Calculated properties

rhombohedral ScCuO2, at p = 4.5 GPa; r²SCAN (remark: doubtful); hole effective mass (harmonic mean over directions): 0.947 m₀
NaBrF in I4/mmm; PBEsol; hole effective mass (harmonic mean over directions): 1.144 m₀
BiAsSe2Te, sheet; TPSS (remark: doubtful); hole effective mass (harmonic mean over directions): 0.683 m₀
zinc-blende AlP in F-43m, +3.6% uniaxial strain along [110]; r²SCAN; hole effective mass (harmonic mean over directions): 0.361 m₀; energy difference ΔE with respect to the unstrained lattice: 10.66 meV atom⁻¹; uniaxial normal stress (compression negative): 4.561 GPa
TlYS2 in R-3m, constrained to the TlBiS2 lattice; PBE; hole effective mass (harmonic mean over directions): 0.355 m₀
monoclinic HfO2 in P21/c; PW91+U; hole effective mass (harmonic mean over directions): 2.422 m₀
orthorhombic MgGeN2 in Pna21; GLLB-SC; hole effective mass (harmonic mean over directions): 0.709 m₀
Y3CdAlS7 in P63, +1.5% biaxial strain in (0001), no Poisson relaxation; PBE (remark: doubtful); hole effective mass (harmonic mean over directions): 0.868 m₀